Formula; Case; Theory; Remark; Result
TaBr adsorbed on the Si-terminated TaSi2(10-12) surface pre-covered by 3.9 Cl nm⁻²; 1.53 nm² surface supercell; r2SCAN+rVV10//rev-vdW-DF2; "the same calculation in rev-vdW-DF2 missed its lab check on clean surfaces; the layer rearranges into a higher form than its reference, and a lower one may exist"; "formation energy, ΔE_form, using solid Ta, HBr gas and H2 gas as references -1.78 eV; change in adsorption energy relative to the clean surface (positive = weaker binding) 0.19 eV"
O interstitial defect in amorphous InGaZnO4; where the defect of charge 0 is a peroxide species, first O coordinated to Ga at 1.88 Å and Zn at 2.07 Å, second to Zn at 2.00 and 2.22 Å, EF at the bottom of the conduction band, with respect to 1/2 O2; DD-PBE0; "a learned potential made the glass; not checked against measurements, and a related check on crystals missed; one site in one model; includes a lasting rearrangement of the glass"; formation energy at charge -2 -1.97 eV
N(CH3)2-precovered Mo(110) (4.5 N(CH3)2 per nm²) with adsorbed CH3CHOH; 1.12 nm² surface supercell; r2SCAN+rVV10//rev-vdW-DF2; "the same calculation in rev-vdW-DF2 missed its lab check on clean surfaces; the layer rearranges into a higher form than its reference, and a lower one may exist"; "formation energy (gas-phase references: CH4, H2O, H2) 1.88 eV; change in adsorption energy relative to the clean surface (positive = weaker binding) 0.84 eV"
SiH2CH3 on C6H6-covered C54 TiSi2(111) (Si-terminated, initially 1.7 C6H6/nm²); 1.82 nm² surface supercell; r2SCAN+rVV10//rev-vdW-DF2; the same calculation in rev-vdW-DF2 missed its lab check on clean surfaces; formation energy (gas-phase references: CH4, SiH4, H2) -0.32 eV
F_O in amorphous Ga-Zn oxide (Ga:Zn = 1:2); O site, pre-defect bonds 1.86/1.88 Å to Ga and 1.96 Å to Zn, EF = EC, vs. ½F2 and ½O2; HSE06; "a learned potential made the glass; not checked against measurements; one site in one model"; "formation energy at charge +1 -0.12 eV; formation energy at charge -1 0.72 eV"
nitrogen on the oxygen site near the interface of SiO2 on polar-face Al0.25Ga0.75N; 1.3 Å into the amorphous SiO2 from interface 1, the metal face, (0001), of Al0.25Ga0.75N against SiO2, at a site bonded to 1 Ga + 2 Si, Fermi level at the VBM of Al0.25Ga0.75N, against N2 molecules and O2 molecules; r2SCAN; "one site in one model; not checked against measurements"; "formation energy of the defect with charge q = +1 4.70 eV; formation energy of the defect with charge q = 0 4.19 eV; formation energy of the defect with charge q = -1 5.36 eV"
SiH2I adsorbed on Si-terminated tetragonal WSi2(112) precovered with 4.8 CH3 per nm²; 1.24 nm² cell; RPBE//rev-vdW-DF2; "the same calculation in rev-vdW-DF2 missed its lab check on clean surfaces; the surface itself rearranges"; formation energy (gas-phase references: SiH4, HI, H2) 0.12 eV
SiH3SiH2 at the Si-terminated (111) surface of CoSi2 precovered by 0.7 iPr-dad per nm²; 1.49 nm² cell, iPr-dad: 1,4-diisopropyl-1,4-diazabutadiene; rev-vdW-DF2; this method missed its lab check on clean surfaces; formation energy referenced to gas-phase SiH4 and H2 -1.08 eV
interstitial hydrogen near the GeO2/Ge(111) heterointerface; 1.5 Å into the amorphous GeO2 from interface 1, bonded to 1 O at charge +1, bonded to 1 O at charge -1, Fermi level at the VBM of Ge, against H2 molecules; HSE06; "one site in one model; not checked against measurements"; formation energy of the defect with charge q = +1 -0.25 eV
SiH2CH3 adsorbed on the Si-terminated NbSi2(10-12) surface pre-covered by 16.9 Nb nm⁻²; 1.53 nm² surface supercell; r2SCAN+rVV10//rev-vdW-DF2; "the same calculation in rev-vdW-DF2 missed its lab check on clean surfaces; the surface itself rearranges; the layer rearranges into a lower form than its reference; an adsorbed state may be short-lived; the layer is metastable"; "formation energy (gas-phase references: CH4, SiH4, H2) -2.20 eV; change in adsorption energy relative to the clean surface (positive = weaker binding) -1.32 eV"
interstitial O near the interface of amorphous Al2O3 on amorphous In3GaZn2O8; 2.3 Å into the amorphous Al2O3 from interface 1, bonded to 2 O at charge +2, bonded to 1 Al + 1 In + 1 Zn at charge -2, Fermi level at the VBM of amorphous In3GaZn2O8, against O2 molecules; HSE06; "one site in one model; not converged with the cell's size; its depth differs with its charge; not checked against measurements"; formation energy of the defect with charge q = +2 -0.30 eV
interstitial H near the interface of amorphous HfO2 on amorphous SiO2; 0.1 Å into the amorphous HfO2 from interface 1, bonded to 1 O at charge +1, bonded to 1 Si at charge -1, Fermi level at the VBM of amorphous HfO2, against H2 molecules; HSE06; "one site in one model; includes a wider rearrangement of the stack; not converged with the cell's size; not checked against measurements"; formation energy of the defect with charge q = -1 4.30 eV
SiH3SiH2 adsorbed at 13.4 Si nm⁻² precoverage on the Ni-terminated δ-Ni2Si(100) surface (axes b<a<c); 1.05 nm² surface supercell; rev-vdW-DF2; "this method missed its lab check on clean surfaces; the surface itself rearranges"; formation energy referenced to gas-phase SiH4 and H2 -1.07 eV
Si on C's site near the interface of nitrided SiO2 on the polar faces of 4H-SiC; 6.4 Å into the 4H-SiC from interface 1, the Si face, (0001), of 4H-SiC against nitrided SiO2, at a site bonded to 4 Si, Fermi level at the VBM of 4H-SiC, against Si and graphite; HSE06; "one site in one model; not checked against measurements"; "formation energy of the defect with charge q = +2 4.00 eV; formation energy of the defect with charge q = +1 3.91 eV; formation energy of the defect with charge q = 0 4.31 eV"
adsorbed CH2OH on Ir(111) (cyclopentadienyl precoverage 1.9 nm⁻²); 1.61 nm² surface supercell; RPBE//rev-vdW-DF2; "the same calculation in rev-vdW-DF2 missed its lab check on clean surfaces; the layer has a lower arrangement that the search missed"; formation energy (gas-phase references: CH4, H2O, H2) 1.87 eV
CH3C(O)CHC(CH2)O adsorbed on Si-terminated PtSi(011) (b < a < c) precovered with 15.8 Si nm⁻²; 1.58 nm² surface supercell; RPBE//rev-vdW-DF2; "the same calculation in rev-vdW-DF2 missed its lab check on clean surfaces; the surface itself rearranges; the layer rearranges into a higher form than its reference, and a lower one may exist; the search may have missed a lower arrangement of the layer"; "formation energy (gas-phase references: CH4, H2O, H2) 5.81 eV; change in adsorption energy relative to the clean surface (positive = weaker binding) 0.25 eV"